| Formula | Case | Functional | Remark | Result |
|---|---|---|---|---|
| β-Si3N4(0001) with 6.0 NH2 and 6.0 NH per nm² | etch step (*N)2(*NH)GeF + HCl(g) → (*N)2GeClF···*NH2 (HCl adding across the Ge-N back bond (to *NH); Ge in place of the reacting Si atom), 1.50 nm² cell | HSE06-D3(BJ)//r2SCAN+rVV10 with a ωB97M-V cluster correction | r2SCAN+rVV10 missed its lab check on barriers; a higher saddle may lie on the way; a proton is already shared or passed in the adsorbed state | activation energy Ea with respect to the adsorbed reactant state 1.29 eV |
| amorphous SiO2 with 4.1 OH per nm² | reaction OH* + EtSH → SEt* + H2O (surface group's replacement), 1.45 nm² cell | rev-vdW-DF2//r2SCAN+rVV10 | not checked against measurements; one patch of a glass that a learned potential made | energy barrier measured from the adsorbed state 1.79 eV; transition-state energy relative to the separated reactants 1.03 eV; barrier for the back reaction of the adsorbed products 0.81 eV |
| clean TiN(100) | reaction Mo(MeCp)(CO)2(NO) → Mo(MeCp)(CO)2* + NO* (Mo(MeCp)(CO)2(NO) = dicarbonyl(methylcyclopentadienyl)(nitrosyl)molybdenum), 1.16 nm² cell | RPBE//r2SCAN+rVV10 | r2SCAN+rVV10 missed its lab check on barriers; a structure isn't fully relaxed | reaction barrier from the adsorbed state 1.57 eV; transition-state energy relative to the separated reactants 1.17 eV |
| clean (001) facet of m-HfO2 | etch step *OH + *OH → *O + H2O(g) (H2O forming from OH and a neighbouring OH; once the site has reacted with 2 HBr), 1.06 nm² cell | HSE06-D3(BJ)//r2SCAN+rVV10 | not checked against measurements; the initial surface may have a lower form; the surface is metastable, as it has a lower form | activation energy Ea 1.40 eV; overall barrier including desorption (largest rise from any state to a later one) 1.81 eV |
| Si(111), with one H on each top Si atom | etch step (*Si)GeCl3 + HF(g) → *SiH + GeCl3F(g) (HF breaking the last Ge-Si back bond), 1.15 nm² cell | rev-vdW-DF2//r2SCAN+rVV10 | r2SCAN+rVV10 missed its lab check on barriers | energy barrier from the adsorbed state 2.23 eV; transition-state energy relative to the separated reactants 1.99 eV; ETS − E_products(ads) 1.83 eV |
| H-covered Ge(110) | reaction BCl3(g) + H* → BCl2* + HCl(g) (exchange with a surface group; the two bonds swap partners) at a surface Ge atom, 1.36 nm² cell | RPBE//r2SCAN+rVV10 | not checked against measurements | energy barrier measured from the adsorbed state 1.94 eV; transition-state energy relative to the separated reactants 2.09 eV; barrier for the back reaction of the adsorbed products 1.03 eV; overall energy barrier including desorption (largest rise from any state to a later one) 2.09 eV |
| bare Rh(111) surface | reaction aniline → C6H6N* + H* (by C-H scission), 0.99 nm² cell | optB88-vdW//r2SCAN+rVV10 | r2SCAN+rVV10 missed its lab check on barriers; its electronic state is in doubt; r2SCAN+rVV10's magnetism here may be an artefact | reaction barrier from the adsorbed state 1.29 eV; transition-state energy relative to the separated reactants -1.33 eV |
| bare Mo(110) | reaction [C4H9O3P]H* + MoCl5 → [C4H9O3P]MoCl4* + HCl at a full inhibitor layer of butylphosphonic acid (bound by BuPO3H2 → PC4H10O3* + ½ H2; 5.9 per nm²), 1.54 nm² cell | rev-vdW-DF2//r2SCAN+rVV10 | not checked against measurements; from a constrained structure, not a true saddle; the adsorbed precursor is ionized, so this holds only at about one per cell | reaction barrier from the adsorbed state 5.14 eV |
| Si0.5Ge0.5(100)-(2×1) surface, each dimer atom capped by one F | etch step F2(g) → F (on a further Ge) + F (on a further Si), with the surface's Si-Ge and Ge-F parted (the first reaction of F2 near the Si-Si back bond of (*Si)SiF3; once the site has reacted with 2 F2), at a site where one Si atom starts bonded to Si at 2.34, Si at 2.36, Si at 2.38, Ge at 2.40 Å, 1.22 nm² cell | r2SCAN+rVV10 | this method missed its lab check on barriers; another bond may react more easily; one random arrangement of the alloy; the saddle may be that of another motion | energy barrier from the adsorbed state 0.05 eV; transition-state energy relative to the separated reactants -0.18 eV; reverse activation energy 5.93 eV; overall barrier (largest rise from any state to a later one) 0.05 eV |
| bare Ru(0001) surface | reaction Ru(acac)2(CO)2 → C12H13O6Ru* + H* (by C-H scission; Ru(acac)2(CO)2 = bis(acetylacetonato)dicarbonylruthenium), 1.57 nm² cell | r2SCAN+rVV10 | this method missed its lab check on barriers; the adsorbed molecule has a nearly broken bond | reaction barrier from the adsorbed state 0.76 eV |
| otherwise H-covered 4H-SiC(0001) with bilayer steps | reaction SiF4(g) → SiF3* + F* (dissociative adsorption; SiF3 goes to the C atom and F to the Si atom) at an atom of a step's edge and a top atom bonded to it (bare C and bare Si), 2.62 nm² cell | RPBE//r2SCAN+rVV10 | r2SCAN+rVV10 missed its lab check on barriers | energy barrier measured from the adsorbed state 0.30 eV; transition-state energy relative to the separated reactants 0.46 eV; reverse activation energy 1.99 eV; overall energy barrier (largest rise from any state to a later one) 0.46 eV |
| bare W(110) | reaction [C2H5O]* + Hf(NMe2)4 → NMe2* + [C2H5O]Hf(NMe2)3 (Hf(NMe2)4 = tetrakis(dimethylamido)hafnium) at a full inhibitor layer of ethanol (bound by EtOH → C2H5O* + ½ H2; 6.7 per nm²), less one molecule per cell,, 1.48 nm² cell | rev-vdW-DF2//r2SCAN+rVV10 | not checked against measurements; from a constrained structure, not a true saddle; its electronic state is in doubt; the reference layer relaxed to a lower form | reaction barrier from the adsorbed state 3.71 eV |
| OH-terminated a-WO3 (4.1 OH/nm²) as a model for tungsten native oxide | reaction C2H5O* + H* → EtOH at a full inhibitor layer of ethanol (bound by EtOH + OH* → C2H5O* + H2O; 3.4 per nm²), 1.46 nm² cell | optB88-vdW//r2SCAN+rVV10 | r2SCAN+rVV10 missed its lab check on layers' densities and losses; may be too low, as electrons probably enter the slab's coarsely sampled conduction band; one patch of a glass that a learned potential made | activation energy barrier 0.25 eV; reaction energy before product desorption 0.18 eV; overall reaction energy to the desorbed, non-interacting products 2.16 eV; E_des of the gaseous product 1.99 eV |
| bare Co(0001) surface | reaction C4H9S* → C4H8 + SH* at a full inhibitor layer of butanethiol (bound by BuSH → C4H9S* + ½ H2; 6.1 per nm²), 1.47 nm² cell | optB88-vdW//r2SCAN+rVV10 | r2SCAN+rVV10 missed its lab check on layers' densities and losses; a higher saddle may lie on the way | activation energy barrier 2.09 eV |
| amorphous Al2O3 with 7.2 OH per nm² | reaction EtI → I* + C2H5* (EtI = iodoethane), 1.11 nm² cell | r2SCAN+rVV10 | this method missed its lab check on barriers; one patch of a glass that a learned potential made; other bonds change too; the slab has a lower form | reaction barrier from the adsorbed state 1.30 eV; transition-state energy relative to the separated reactants 0.64 eV |